orthorhombic potassium lithium tin telluride (K₂Li₂SnTe₄) [Fmm2, orthorhombic]; HSE06 hybrid DFT; computed band gap: 1.7 eV
monoclinic strontium gallium arsenide (Sr₃Ga₂As₄) [C2/c, monoclinic], (100) surface plane; r2SCAN meta-GGA; surface energy σ: 0.6 J m⁻²
rhombohedral potassium lanthanum oxide (KLaO₂) [R-3m, rhombohedral], (10-14) surface plane; r2SCAN meta-GGA; surface energy σ: 0.5 J m⁻²
orthorhombic ZrGeSi(021) slab [Cmcm, orthorhombic]; the study of adsorption in HSE06 (starting from r2SCAN's structures); E_ads of CO (HSE06): -0.901 eV
tetragonal lead titanium tin oxide (PbTi₂SnO₆) [P4mm, tetragonal], (210) surface plane; r2SCAN meta-GGA; surface energy σ: 0.9 J m⁻²
tetragonal thallium silver gallium selenide (TlAg₂GaSe₄) [I-4, tetragonal]; r2SCAN meta-GGA; computed band gap: 0.1 eV
orthorhombic rubidium erbium mercury telluride (RbErHgTe₃) [Cmcm, orthorhombic]; HSE06+D3 (remark: 4f levels left out); computed minimum direct energy gap: 1.60 eV; computed fundamental gap including spin–orbit effects: 1.37 eV
tetragonal strontium indium hydride (Sr₉In₄H) [I4/m, tetragonal]; r2SCAN+rVV10; bulk modulus K: 25 GPa
monoclinic Li-Ag-In compound Li₂Ag₄In₃(010) slab [C2/m, monoclinic]; r2SCAN meta-GGA; surface energy σ: 0.7 J m⁻²
tetragonal W-Rh-Zn compound WRh₂Zn [I4/mmm, tetragonal]; r2SCAN meta-GGA; ρ: 13.46 g/cc; energy above the convex hull of competing phases: 104 meV per atom; cohesive energy (E_coh): 5.33 eV/atom; density of states at the Fermi level: 0.44 per eV per atom
monoclinic lithium tantalum oxide (Li₅TaO₅) [C2/m, monoclinic]; HSE06 hybrid DFT; cell volume per atom: 10 A^3/atom
orthorhombic Ho-Pd-Ga compound HoPdGa₂ [Cmcm, orthorhombic]; r2SCAN meta-GGA; ΔH_f: -0.9 eV/atom